Calculated properties

| crystal | symmetry | method | result |
|---|---|---|---|
| KZrVO5 | C2/c, #15 | r²SCAN | closest V–O contact distance 1.71 Å; closest Zr–O contact distance 2.00 Å; closest K–O contact distance 2.55 Å |
| Y2Ni2In3 | C2/m, #12 | r²SCAN | closest Ni–In contact distance 2.64 Å; closest Y–Ni contact distance 2.97 Å |
| MnTi3Se6 | R-3, #148 | r²SCAN | closest Ti–Se contact distance 2.57 Å; closest Mn–Se contact distance 2.64 Å |
| ordered PtSb0.5As0.5 | P3m1, #156 | r²SCAN | closest Pt–As contact distance 2.44 Å; closest Pt–Sb contact distance 2.57 Å |